[rev-vdW-DF2] Hf2ZrRhAu2Al3 (Amm2), neutral Hf-on-Al antisite (site 2 of 2), 36-atom cell, from the pure elements (remark: doubtful: it includes the strain energy of another functional's geometry): formation energy = 1.19 eV